Calculated properties

compound; symmetry; functional; theoretical band-gap energy [eV]
Sc3B4; R-3m; r²SCAN+rVV10; 0.00
Cs4Ge3I10; I4/mmm; G0W0 with spin-orbit coupling; 1.07